First-principles data

| Formula | Space group | Functional | Remark | Result |
|---|---|---|---|---|
| CaSm2S2F4 | I4/mmm, tetragonal | GGA-PBE | 4f levels left out | calculated band gap 1.65 eV |
| InPF6 | R-3m, rhombohedral | r²SCAN | - | net magnetic moment μ 0.00 Bohr magnetons per atom |